DFT results

When the initial uptake of MoCl5 after the inhibitor aniline (100 Pa; a full layer wherever it stays) on bare Mo(110) versus α-cristobalite SiO2(101) with 4.9 NH2 per nm² (precursor partial pressure 10 Pa) is calculated with transition-state theory on rev-vdW-DF2//r2SCAN+rVV10 (no better than guessing on published processes) (remark: this method missed its lab check on sticking probabilities; first steps on ideal surfaces, not a film's selectivity; the slab has a lower form; this approach missed its lab check on selectivity), the log10 of the uptake rate on Mo(110) over that on aminated cristobalite (400 °C) is -3.2 and the log10 of the uptake rate on Mo(110) over that on aminated cristobalite (550 °C) is -2.9.